DFT results

Calculations on a shorted capacitor of wurtzite Al0.67Sc0.33N (0001) between Pt(111) electrodes (8 cation planes thick, ordered alloy with zigzag chains of the rarer cation, fcc Pt strained to fit the film, abrupt single-domain model, at the interface that the polarization points toward) with r²SCAN+rVV10 (remark: not checked against measurements) yield an areal number density of film Al to electrode Pt contacts of 7.2 per nm², a minimum Al(film)–Pt(electrode) interatomic distance d_min of 2.53 angstrom, an average Al–Pt contact length (Al in the film, Pt in the electrode) of 2.54 angstrom, an areal number density of film Sc to electrode Pt contacts of 14.5 per nm², a minimum Sc(film)–Pt(electrode) interatomic distance d_min of 2.70 angstrom and an average Sc–Pt contact length (Sc in the film, Pt in the electrode) of 3.13 angstrom. Calculations on gaseous Ti(vinyl)(OMe)3 (name: trimethoxo(vinyl)titanium) with ωB97M-V without VV10//ωB97X-D3(BJ) (remark: not checked against measurements) yield a static isotropic electronic polarizability α_iso of 17.9 Å^3. With a mean-field microkinetic model on RPBE//rev-vdW-DF2 (worse than guessing on published processes), we obtain for thermal ALD of Mo on Mo(110) from MoO2I2, then O2, then H2 (doses: 10 Pa for 2 s then 100 Pa for 10 s then 100 Pa for 10 s, with 5 s purges) (remark: this model missed its lab check; saturation is unsure, as dense layers rebuild the surface; no growth of Mo; that may be false, as this functional puts deposition too far uphill) a net Mo gain per ALD cycle at a substrate temperature of 400 °C of 0.00 atoms/nm². With B2GP-PLYP-D3(BJ)//ωB97X-D3(BJ), we obtain for the gas-phase electron-impact dissociative ionization Zr(OH)₄ + e⁻ → OH⁺ + Zr(OH)₃ + 2e⁻ (remark: not checked against measurements) a thermodynamic energy threshold E_thr at 0 K of 18.33 eV. Calculations on one HF molecule in amorphous SiCN:H dielectric whose H atomic fraction is 39% (represented by Si₃₆N₂₂C₂₈H₅₄) (energetically preferred site in one glass model, centered 2.25 Å from the nearest atom of the unperturbed network, closest approach H–N at 1.53 Å) with r²SCAN on r²SCAN+rVV10 geometries (remark: not checked against measurements; the glass is a bond-switching model; for the intact gas, which may also react with the glass) yield an insertion energy (from the gas phase, negative when bound) of -0.67 eV. With binary-encounter-Bethe (BEB) theory on Hartree-Fock orbitals with an ωB97M-V threshold, we obtain for gaseous Ru(dmpd)2 (name: bis(2,4-dimethylpentadienyl)ruthenium) (remark: not checked against measurements; Hartree-Fock's electronic state may differ from DFT's) a total electron ionization (EI) cross-section maximum of 39.5 Å² and a position of the maximum in the electron ionisation cross-section of 74 eV. With optB88-vdW//PBE0-D3(BJ), we obtain for the gas-phase reaction CH2CHCCH → CHCCCH + H2 (remark: not checked against measurements) a molar enthalpy of reaction at 298 K of 157.5 kJ/mol. Calculations on the gas-phase reaction GeCpMe3 → GeCpMe2 + Me with a collision-limit estimate on CCSD(T)//PBE0-D3(BJ) (remark: not checked against measurements) yield a log10 k∞ (s⁻¹), upper bound, 200 °C of -18.3, a log10 k∞ (s⁻¹), upper bound, 300 °C of -11.8 and a log10 k∞ (s⁻¹), upper bound, 400 °C of -7.3.